Computed values

formula; space group; case; theory; remark; result
O vacancy near the GeO2/Ge(001) interface (model 2); -; 1.5 Å into the Ge from interface 1, total charge 0, reaction: Ge-Ge + H2 → Ge-H + H-Ge; RPBE; "one path at one site in one model; the products have a lower arrangement; not checked against measurements"; FS energy referenced to the separated reactants, neutral site and gas-phase H2 1.62 eV
amorphous phase of HfO2; -; reaction Hf-O + H2S → Hf-SH + H-O of one molecule with one Hf-O bond, at one 2.08 Å bond picked for a low transition state and for a low product, with the attacked Hf bonded to 6 O, and the leaving O to 3 Hf at angles of 106° and 147° to the bond, at the transition state; r2SCAN+rVV10; "a learned potential made the glass; other bonds change too; the highest of 2 saddles; the attacked bond doesn't fully break; a higher saddle may lie on the way"; "Bader charge on the attacked Hf atom 2.61 e; Bader charge on the leaving O atom -1.27 e; net atomic charge of the molecule's S from Bader analysis -0.62 e; partial charge (Bader) on the transferred H 0.57 e"
O vacancy near the interface of SiO2 on a Si0.5Ge0.5(001) layer strained to the Si lattice; -; 0.4 Å into the amorphous SiO2 from interface 1, at a site bonded to 2 Si; DFT-HSE06; "one site in one model; one charge is only metastable; this method missed its lab check; includes rebonding"; "vertical trap level above EV of Si0.5Ge0.5, charge state +1 → 0 0.70 eV; E_rel (q: +1 → 0, after the vertical transition) 3.71 eV; total mass-weighted displacement, +1/0 18.5 amu^½ Å"
the gas-phase oxidative addition Pt(CH3)2(CO)2 + H2O → PtH(CH3)2(OH)(CO)2; -; -; PW6B95-D3(BJ)//ωB97X-D3(BJ); the same calculation in ωB97M-V missed its lab check on activation energies; H(TS) − H(separated reactants) at 298 K on the singlet (S = 0) surface 289.5 kJ/mol
WC; P-6m2; Ga impurity, rich limits set by the pure elements or spontaneous vacancies, ignoring other compounds; optB86b-vdW on r2SCAN geometries; the same calculation in r2SCAN missed its lab check; "activation energy for W-vacancy-mediated diffusion at equilibrium under W-rich conditions, referenced to the most stable site 9.19 eV; W-rich equilibrium activation enthalpy of diffusion via V_C, with its most stable site as the zero of energy 5.52 eV; C-rich equilibrium activation enthalpy of diffusion via V_W, with its most stable site as the zero of energy 8.70 eV; activation energy for C-vacancy-mediated diffusion at equilibrium under C-rich conditions, referenced to the most stable site 6.99 eV"
amorphous phase of GeS2; -; reaction S-S + H2O → S-OH + H-S of one molecule with one S-S bond, at one 2.06 Å bond picked for a low transition state, with the attacked S bonded to 1 S and 1 Ge, and the leaving S to 1 S and 1 Ge at an angle of 106° to the bond; r2SCAN on r2SCAN+rVV10 geometries; "barely checked against measurements; a learned potential made the glass; other bonds change too; probably about 0.2 eV too low, to judge by coupled cluster on molecules"; "TS energy (relative to the isolated molecule and bare glass) 2.02 eV; barrier height from the molecule's lowest-energy configuration adjacent to the bond 2.14 eV"
pristine (10-10)-oriented slab of wurtzite-phase ZnO; -; "surface Zn atom (bonded to 3 O, and to C of the adsorbate; 0.3 Å above the adsorbate-free surface's top heavy atom; one of 2 alike) beside the adsorbed product of the step AlMe2* → AlMe* + Me* (earlier: AlMe3 monomer dissociates at its bond to Me), coverage 0.75 per nm²"; r2SCAN ΔSCF on r2SCAN+rVV10 geometries; "its lab check passed, but had no case like this; its calibration, in a metal, may not carry over; the product may have lower forms"; Zn 2p3/2 binding energy (referenced to the vacuum level of the adsorbate-free surface, calibrated to one measured line) 1026.12 eV
Si(100)-(2×1), with one H on each dimer atom; -; "band of the C-C stretch of CH bonded to two C and Ru (mixed with the bend of CH bonded to two C and Ru; C-C stretch of CH2 bonded to two C; the highest in wavenumber of 3 such; one mode per cell) at the reacting site after the step Si-H* + Ru(EtCp)(dmpd) → Si-Ru(EtCp)* + Hdmpd (dmpd = 2,4-dimethylpentadienyl), 1.2 nm² cell"; r2SCAN+rVV10; "not checked against measurements; the product may have lower forms"; IR band intensity per simulation cell (electric field along the surface normal) 0.5 km/mol